Calculated properties

A neutral O vacancy in GaRuO4 (space group P21/c) was studied in r2SCAN with the RPA's correction, where its V_O formation energy (RPA-corrected) equals 1.83 eV.
Within r2SCAN+rVV10, BaMgPb11 (space group C2/m) is found to have an elongation ratio of the Wulff shape of 1.08, an ECS flatness of 1.005, a surface area fraction of the dominant form on the equilibrium crystal shape of 21 %, a Wulff-shape surface energy Σγ_hkl A_hkl/ΣA_hkl of 0.48 J/m2, a 5 nm particle formation energy of -0.011 eV/atom and a sphericity of the equilibrium crystal shape of 0.96.
Within r2SCAN, a neutral O vacancy (V_O) in Ca2GeO4 (calcium orthogermanate) (space group I4_1/acd) is found to have a change in total cell magnetization due to one vacancy of 0.00 μB.
the (201) Y2Ni2In surface (space group P4/mbm) (no spin) was studied in r2SCAN, where its work function φ equals 3.5 eV.
Sr(N3)2 (space group Fddd) was studied in r2SCANh, where its computed minimum direct band gap equals 4.92 eV, its computed band gap including spin-orbit coupling equals 4.88 eV, its density equals 2.74 g/cc and its energy above the lowest-energy combination of other phases equals 82 meV per atom. When it is measured, the density is 2.73 g/cm³.
BaCu4S4 (space group P-3m1) was studied in r2SCAN, where its volume per atom equals 18 Å3/atom.
the (10-12) TlZrTe2 surface (space group P-3m1) was studied in r2SCAN+rVV10, where its E_surf equals 0.4 J/m2.
Within r2SCAN, SrEu4O5 (space group I4/m) is found to have a G of 64 GPa and an E of 160 GPa.